First-principles data

crystal  space group  system  method  remark  result
Gd-substituted Al0.75Sc0.25N in the rocksalt structure (Gd cation-site fraction 2.08%)  -  zero stress, one Al35Sc12GdN48 special quasirandom structure (SQS)  r2SCAN meta-GGA  the same calculation in r2SCAN+rVV10 missed its lab check  energy relative to the wurtzite phase 227.8 meV per formula unit
H-terminated 4H-SiC(11-20)  -  reaction CH3(g) + H* → CH4(g) (abstraction by a radical) at a surface Si atom, surface cell area 1.07 nm²  transition-state theory on rev-vdW-DF2//r²SCAN+rVV10  r2SCAN+rVV10 missed its lab check on barriers  log10 of the rate of crossing the barrier in s⁻¹ (from the gas at 1 Torr, per free site, 1100 °C) 4.2; log10 of the rate of crossing the barrier in s⁻¹ (from the gas at 1 Torr, per free site, 1350 °C) 4.3; log10 of the rate of crossing the barrier in s⁻¹ (from the gas at 1 Torr, per free site, 1600 °C) 4.4
a-In–Ga–Zn–O with cation ratio In:Ga:Zn = 2:1:1  -  O atom (bonded to 1 In, 1 Ga and 1 Zn at 1.84 to 2.06 Å), pristine, quenched model 7  r2SCAN meta-GGA  such values missed their lab check; a learned potential made the glass  quadrupole coupling C_Q of ¹⁷O 6.09 MHz; field-gradient asymmetry η 0.21
tetragonal (P42/nmc) ZrO2 doped with 3.12 at.% C (cation basis)  -  zero stress, one Zr31CO64 special quasirandom structure (SQS)  r²SCAN+rVV10  -  effective coordination number of C 3.0; mean bond length of C 1.296 Å; effective coordination number of Zr 6.6; mean bond length of Zr 2.148 Å; effective coordination number of O 3.2; mean bond length of O 2.109 Å
the aqueous cleavage of the Ge-H bond of Ge(GeH3)2(SiH3)-H (a cluster model of SiGe) by OH⁻  -  3 further explicit waters, etchant at 1 mol/L, direct path with no adduct  PBE0-D3(BJ)/SMD//B3LYP-D4  this method missed its lab check; ωB97M-V's barriers for Ge and SiGe are far above those from measured etch rates  Gibbs energy barrier at 25 °C (largest rise from the reactants or any minimum reached first) 126.5 kJ/mol; log10 of the Eyring rate per bond in s⁻¹ (25 °C, 1 mol/L of etchant) -9.4
orthorhombic BaPtIn2  Cmcm, #63  structure optimized with r2SCAN, axes chosen so that b > c > a  LAK  -  ballistic conductance per area (across the (001) plane) 0.366 ×10¹⁵ S/m²; ballistic conductance per area (across the (100) plane) 0.342 ×10¹⁵ S/m²; ballistic conductance per area (across the (010) plane) 0.301 ×10¹⁵ S/m²; ballistic conductance per area (across the (110) plane) 0.333 ×10¹⁵ S/m²; ballistic conductance per area (across the (101) plane) 0.340 ×10¹⁵ S/m²; ballistic conductance per area (across the (011) plane) 0.367 ×10¹⁵ S/m²
orthorhombic NbPdSi  Pnma, #62  r2SCAN-relaxed structure, b < a < c  PBEsol + Boltzmann transport with a constant mean free path  the same calculation in r2SCAN missed its lab check  ordinary weak-field Hall coefficient at 295 K (negative if electron-like) (field along a) -2.29 ×10⁻¹⁰ m³/C; ordinary weak-field Hall coefficient at 295 K (negative if electron-like) (field along b) -3.80 ×10⁻¹⁰ m³/C; ordinary weak-field Hall coefficient at 295 K (negative if electron-like) (field along c) -2.92 ×10⁻¹⁰ m³/C; ordinary weak-field Hall coefficient at 295 K (negative if electron-like) (averaged over directions) -3.00 ×10⁻¹⁰ m³/C
fluorine interstitial in low-density a-InGaZnO4 with a density of 5.53 g cm⁻³  -  site of a three-coordinate fluoride anion at charge -1, F bound to two Zn atoms at 1.97 and 2.38 Å and one In at 2.29 Å, Fermi energy at the conduction band edge, with respect to ½F2  DD-PBE0  a learned potential made the glass; not checked against measurements; one site in one model  formation energy (charge -1) -3.50 eV
Ru(acac) adsorbed on Ru/Si-terminated CsCl-type RuSi(110)  -  acac: acetylacetonate  rev-vdW-DF2  -  shortest bond from adsorbate Ru to surface Si 2.27 Å; shortest bond from adsorbate Ru to surface Ru 2.44 Å; longest C-C bond length within the adsorbate 1.50 Å; longest Ru-O bond length within the adsorbate 2.06 Å; longest C-O bond length within the adsorbate 1.29 Å
monoclinic HfO2  P21/c  S on O's site next to Sr on Hf's site, charge +4, at a 3-fold site of O, C1 symmetry  r2SCAN meta-GGA  -  mean distance from S to 3 O neighbours (for the defect's S) 1.552 Å; net spin moment 0 μB
gaseous In(hmds)  -  name: (bis(trimethylsilyl)amido)indium  binary-encounter-Bethe (BEB) theory on Hartree-Fock orbitals with an ωB97M-V threshold  not checked against measurements  peak total electron-impact ionization cross section 29.4 Å²; electron energy at the peak of the ionization cross section 72 eV
an adatom of Bi on free-standing monolayer 2H-MoS2  -  -  rev-vdW-DF2  not checked against measurements  binding energy of the free neutral atom to the sheet (positive if bound) 0.42 eV
a-SiO2 in the dried state (surface concentration of free OH: 1.4/nm²) with Si sites that are strained and exposed  -  reaction O-H* + Ge2H6 → O-GeH2(GeH3)* + H2, cell footprint 1.45 nm², gas pressure set to 10 Pa  transition-state theory on HSE06-D3(BJ)//r²SCAN+rVV10  r2SCAN+rVV10 missed its lab check on sticking probabilities; one patch of a glass that a learned potential made; the slab has a lower form; with estimated vibrations  log10 of the net rate per site in s⁻¹, ignoring competing reactions (150 °C) -17.5; log10 of the net rate per site in s⁻¹, ignoring competing reactions (250 °C) -14.3; log10 of the net rate per site in s⁻¹, ignoring competing reactions (350 °C) -12.2; log10 of the net rate per site in s⁻¹, ignoring competing reactions (450 °C) -10.5
a-In–Ga–Zn–O with cation ratio In:Ga:Zn = 1:1:4  -  Zn atom (with a share of the trapped electrons; neighbours O at 2.01, 2.02 and 2.04 Å; nearest metal Zn at 2.55 Å; 1.87 Å from the defect) at an O vacancy (charge 0; the missing O was bonded to 4 Zn; nearest metals Zn at 1.7 Å, Zn at 1.9 Å, Zn at 1.9 Å, Zn at 3.0 Å and In at 3.4 Å)  LAK on r²SCAN geometries  such values missed their lab check; a learned potential made the glass  quadrupole coupling C_Q of ⁶⁷Zn -11.1 MHz; field-gradient asymmetry η 0.30
tin ad-atom on a single freestanding sheet of 2H-phase MoSe2  -  -  r²SCAN+rVV10  such values missed their lab check  transition level above valence band (+2/+1) -0.16 eV; transition level below conduction band (+2/+1) 1.73 eV; transition level relative to the vacuum level (+2/+1) -5.74 eV; transition level above valence band (+1/0) 0.71 eV; transition level below conduction band (+1/0) 0.86 eV; transition level relative to the vacuum level (+1/0) -4.87 eV
RhF3⁺ + F + 2e⁻ channel in electron ionization of gaseous RhF4  -  -  PBE0-D3(BJ)//ωB97X-D3(BJ)  not checked against measurements; a ground state's spin is unsure  thermochemical threshold energy at 0 K 14.25 eV
one Xe atom on free-standing monolayer h-BN with a triangular nine-atom hole (six B and three N) whose 9 rim atoms each carry one H  -  at the penetration transition state  r²SCAN+rVV10  within the noise  harmonic wavenumber of the guest with the sheet held still (highest mode) 87 cm-1; harmonic wavenumber of the guest with the sheet held still (2nd highest mode) 79 cm-1; imaginary wavenumber along the path with the sheet held still 18 cm-1
gaseous Rh(OH)3⁺  -  doublet, cation of: trihydroxorhodium  ωB97X-D3(BJ)  -  Rh-O distance (center to ligand) 1.786 Å; smallest O-Rh-O angle 119 degrees; largest O-Rh-O angle 120 degrees
gaseous Cu(acac)2  -  acac: acetylacetonate  PBE0-D3(BJ)  -  dipole moment 0.00 D; HOMO energy -6.42 eV; calculated HOMO-LUMO gap 4.83 eV; zero-point energy 594.1 kJ/mol; standard entropy at 298 K 558 J/(mol K)
zinc blende Al0.75Sc0.25N with Si on 6.25% of the cation sites and compensating vacancies on 2.08% of the cation sites  -  stress-free, one quasi-random Al32Sc12Si3N48 cell  DFT (PBEsol)  not checked against measurements  lattice constant a 4.485 Å
HfF4 (amorphous)  -  reaction Hf(OCH3)* + F* + Si(CH3)3(OCH3)(g) → Hf(OCH3)2* + SiF(CH3)3(g) at a top Hf atom (originally bonded to 6 F), surface unit cell of 1.39 nm²  rev-vdW-DF2//r²SCAN+rVV10  not checked against measurements; one site of one small amorphous model  reaction energy of the ligand's uptake -0.45 eV
Si-I  -  Ir interstitial (Ir(i)), charge 0, spin 1/2, about Cs symmetry, nucleus: Si with 1 Ir at 2.33 Å and 4 Si at 2.33 to 2.60 Å, with the most spin  PBEsol on HSE06 geometries  the isotropic part lacks core polarization  isotropic ²⁹Si hyperfine coupling a -16.3 MHz; axial ²⁹Si hyperfine coupling b (A∥ = a + 2b) -15.7 MHz
amorphous Si3N4 with 4.3 NH2 and 4.3 NH per nm²  -  C atom (in C2H4O; bonded to H, O and C, and to N of the surface) of reacted MeCHO (inserted into a surface Si-N bond), coverage 0.86 per nm²  r²SCAN on r²SCAN+rVV10 geometries  one small patch, and a learned potential made the glass; the surface is metastable, as it has a lower form; other products may be lower  Bader charge of C (ground state) 0.92 e; Bader charge of C (with the core hole, counting its charge) -0.26 e; adsorbate's gain of Bader electrons with the core hole (which overstates the charge transfer) 0.74
surface reaction Al(CH3)3(ads) + RhCl(PF3)2(ads) → Al(CH3)3Cl(ads) + Rh(PF3)2(ads) on Al/Rh-terminated RhAl(110)  -  -  RPBE//rev-vdW-DF2  this method puts whole depositions too far uphill; a pose with a barely broken bond is lower  reaction energy (each species adsorbed separately) -0.29 eV
β-Ga2O3  -  C-for-O substitution (C(O)), most stable configuration of each charge state  DD-r²SCAN  not checked against measurements  relaxation volume (charge +4, Fermi level at the valence band top) 9.7 Å³; relaxation volume (charge +4, Fermi level at the conduction band bottom) 38.4 Å³; slope of the formation energy with tensile biaxial strain in the (001) plane (charge +4, Fermi level at the valence band top) -116 meV/%; slope of the formation energy with tensile strain under uniaxial stress along [100] (charge +4, Fermi level at the valence band top) -53 meV/%
hydrolytic cleavage of the Ge-Ge bond of GeH2(GeH3)-GeH3 in liquid water (cluster model for Ge)  -  +3 explicit H2O, pure H2O, direct, no adduct  ωB97M-V/C-PCM//B3LYP-D4  this method missed its lab check; the change with temperature is unreliable; rough, as its top isn't a saddle; ωB97M-V's barriers for Ge and SiGe are far above those from measured etch rates  log10 of the Eyring rate per bond in s⁻¹ (80 °C, in pure water) -16.7; log10 of the Eyring rate per bond in s⁻¹ (160 °C, in pure water) -12.5
wurtzite GaN with 12.5% Mg on the cation sublattice compensated by V_N on 4.17% of N sites  -  zero external stress, single Ga42Mg6N46 SQS cell, lowest-lying free (unconstrained) switching path found, 48-f.u. cell  r2SCAN meta-GGA  not checked against measurements  switching barrier 88.5 meV per formula unit
hcp Ru(0001) / Ta-terminated CuAl2-type Ta2Si(110) junction  -  layers listed bottom to top, 13:4 commensurate supercell, up to 1.8% strain, close-packed directions misaligned by 15° between successive crystals  DFT (PBEsol)  the same calculation in r2SCAN missed its lab check; an idealized interface; a lower structure may exist  work of adhesion (between the lower Ru and the upper Ta2Si) 4.61 J/m²
gas-phase dissociation RuEt(CO) → RuEt + CO  -  -  PBE0-D3(BJ)//ωB97X-D3(BJ)  not checked against measurements; a species has a lower, rearranged form  bond dissociation energy at 0 K 2.45 eV
adsorbed Ta monomer at a type-B step (triangular microfacet) on Cu(111)  -  -  DFT (PBEsol)  the same calculation in r2SCAN+rVV10 missed its lab check on barriers; the adatom is metastable, as it's lower once it enters or rearranges the surface; functionals disagree on its spin  hopping barrier on the upper terrace 0.072 eV; hopping barrier along the step's foot 0.360 eV; barrier for descending the step by a hop, from its upper edge 1.152 eV; Ehrlich-Schwoebel barrier by a hop (descent saddle less terrace saddle) 1.080 eV; barrier for descending the step by exchange, from its upper edge 0.039 eV; Ehrlich-Schwoebel barrier by exchange (descent saddle less terrace saddle) -0.033 eV
aqueous reaction CH3C(O)OOH + H14OSi9 (SMILES O[Si]12[SiH2][SiH]3[SiH2][SiH]([SiH2][SiH]1[SiH2]3)[SiH2]2) → CH3COOH + H14O2Si9 (SMILES O[Si]12O[SiH2][SiH]3[SiH2][SiH]([SiH2][SiH]1[SiH2]3)[SiH2]2)  -  solutes in molecular (undissociated) form, 1 M in pure water, implicit solvation only  ωB97M-V/SMD//B3LYP-D4  checked against only a few measurements  Gibbs energy of reaction at 25 °C -511.5 kJ/mol; electronic energy of reaction -519.5 kJ/mol
amorphous Al2O3 with 7.2×10¹⁴ OH/cm²  -  reaction Mo(cht)(CO)3 → Mo(cht)(CO)2* + CO (Mo(cht)(CO)3 = tricarbonyl(cycloheptatriene)molybdenum) at a full inhibitor layer of ethanol (bound by EtOH + OH* → C2H5O* + H2O; 5.4 per nm²), less one molecule per cell,, cell footprint 1.11 nm², gas pressure set to 10 Pa  transition-state theory on r²SCAN+rVV10  not checked against measurements; from a constrained structure, not a true saddle; one patch of a glass that a learned potential made; the slab has a lower form; with estimated vibrations  log10 of the prefactor of the reaction from the adsorbed state in s⁻¹ (250 °C) 13.1; log10 of the rate constant of the reaction from the adsorbed state in s⁻¹ (250 °C) -19.2